Crystal	Symmetry	System	Theory	Remark	Relaxed ΔW_sep per Ge atom (bulk-to-surface E_seg, negative if embrittling) [eV]	Relative change in relaxed cleavage energy compared with the pristine crystal [%]	Relaxed cleavage energy (sum over both faces) [J/m²]
Si	Fd-3m, No. 227	cleavage fracture on a (111) plane decorated with Ge_Si substitutional defects, 1 Ge per 2 primitive in-plane unit cells (planar density 3.9 × 10¹⁴ cm⁻²), electrically neutral cell, fracture plane between layers initially 2.36 Å apart	r2SCAN+rVV10 on r2SCAN geometries	not checked against measurements; may depend on the slab's thickness; less certain, as the guest may lift the face's reconstruction	-0.22	-4.2	3.16